Calculated properties

Crystal; Space group; Method; Formation energy [eV per atom]
Hf2V3Mn; R-3m; MACE-MPA-0 (machine-learned potential); -0.14
RbNaTiO3; No. 63; LDA; -2.72